crystal  symmetry  case  functional  remark  result
NbW  P4/nmm  -  r2SCAN  -  volume 16.8 Å³/atom
W3ReS4Se4  #25  P_Se defect (site 2 of 2), 1 in 8  HSE06+D3(BJ)  doubtful: the run may have ended in a false, metastable or unconverged electronic or spin state  net spin moment of the cell 0.066 μB; largest spin moment on one atom 0.043 μB
Pt<sub>4</sub>S<sub>5</sub>Te<sub>3</sub>  Pm  2D sheet, 2 monolayers  HSE06+D3(BJ)  doubtful  ionization energy 4.43 eV
Ag<sub>3</sub>Au<sub>5</sub>Sn  Imm2  -  MS-B86bl  doubtful: it includes the strain energy of another functional's geometry  energy of mixing from Ag8Sn and Au8Sn in the I4/mmm structure -50.56 meV/atom
Sc<sub>2</sub>GeTe(11-20)  P6<sub>3</sub>/mmc  4.0 Å thick  PBEsol  -  calculated band gap 0.21 eV
Pd<sub>2</sub>AuAgSn<sub>4</sub>(11-20)  P-3m1  10.4 Å thick  PBEsol  -  density of states within about 0.2 eV of the Fermi level 0.427 states/eV per atom
LuF3  Pm-3m  neutral F vacancy, 32-atom cell  PBEsol  -  net spin moment of the cell 1 μB
RuAl<sub>8</sub>(101)  I4/mmm  14.2 Å thick  r2SCAN+SOC  -  surface energy 1.19 J/m2
Cs<sub>2</sub>AuCdO(010)  P2<sub>1</sub>/m  9.7 Å thick  HSE06  doubtful: it includes the strain energy of another functional's geometry  surface energy 0.17 J/m2
Pb<sub>7</sub>S<sub>3</sub>Se<sub>3</sub>Te  P1  lead-site bismuth (site 2 of 7), on 1 of 14 sublattice sites  HSE06  -  calculated widest gap near the Fermi level 0.814 eV; calculated gap between filled and empty levels 0.000 eV
Ca<sub>2</sub>Pd<sub>3</sub>Zn  R-3m  -  BLYP  -  density of states within about 0.4 eV of the Fermi level 0.347 states/eV per atom
Co<sub>2</sub>PtNi<sub>3</sub>(0001)  R-3m  6.2 Å thick  HSE06  doubtful: the cells may be in different spin or electronic states, so their differences needn't come from the stated change  spin polarisation near the Fermi level 4.12 %; largest spin moment on one atom 2.190 μB
CoGa5  I4/mcm  Al substituting for Ga (2-fold site), 1 in 20  r2SCAN  -  lattice constant a 6.341 Å; lattice constant c 9.255 Å; mean distance from the doped site to its 2 nearest neighbours 2.314 Å; change in volume per atom -0.440 %
Na<sub>3</sub>HCl<sub>2</sub>  P-3m1  -  PBEsol  -  volume 19.6 Å³/atom
Pd3Au3InSb  Pm  -  HSE06  -  density of states within about 0.4 eV of the Fermi level 0.287 states/eV per atom; energy of mixing from Pd6InSb and Au6InSb in the P-6m2 structure -41.10 meV/atom
Ba<sub>2</sub>Ag<sub>2</sub>Cu<sub>2</sub>SeS<sub>3</sub>  Cm  -  r2SCAN+SOC  doubtful: the cell and its end members may not have kept one structure  energy of mixing from BaAgCuSe2 and BaAgCuS2 in the Cmme structure 0.893 meV/atom